DFT results

PBE run on B₂Te₅ (No. 87) (remark: without LO-TO splitting) finished: top optical phonon = 616 cm⁻¹